{"formula": "orthorhombic (Pca2_1) HfO2(001) ferroelectric capacitor with N-terminated ZrN(111) electrodes at zero bias", "case": "8 cation planes thick, rock-salt ZrN strained to fit the film, abrupt single-domain model, polarization counted from cubic fluorite, at the interface that the polarization points away from", "xc": "r2SCAN+rVV10", "remark": "not checked against measurements; the electrode is strained by up to 6.9%; an electrode reconstructed; the film reconstructed here", "areal density of contacts from the film's O to the electrode's Zr [per nm²]": 7.6, "shortest length of contacts from the film's O to the electrode's Zr [Å]": 2.13, "mean length of contacts from the film's O to the electrode's Zr [Å]": 2.15, "areal density of contacts from the film's Hf to the electrode's Zr [per nm²]": 11.5, "shortest length of contacts from the film's Hf to the electrode's Zr [Å]": 3.27, "mean length of contacts from the film's Hf to the electrode's Zr [Å]": 3.73}
{"formula": "orthorhombic (Pca2_1) ZrO2(001) ferroelectric capacitor with Zr-terminated ZrN(111) electrodes at zero bias", "case": "8 cation planes thick, rock-salt ZrN strained to fit the film, abrupt single-domain model, polarization counted from cubic fluorite, at the interface that the polarization points away from", "xc": "r2SCAN+rVV10", "remark": "not checked against measurements; the electrode is strained by up to 6.2%", "areal density of contacts from the film's O to the electrode's Zr [per nm²]": 22.5, "shortest length of contacts from the film's O to the electrode's Zr [Å]": 2.18, "mean length of contacts from the film's O to the electrode's Zr [Å]": 2.26, "areal density of contacts from the film's Zr to the electrode's Zr [per nm²]": 26.3, "shortest length of contacts from the film's Zr to the electrode's Zr [Å]": 3.14, "mean length of contacts from the film's Zr to the electrode's Zr [Å]": 3.61}